compound; system; theory; remark; substitutional energy [eV]
A15 Mo₃Si; In_Si center, substituted fraction x = 1/8; DFT-LDA; doubtful: it includes the strain energy of another functional's geometry; 2.04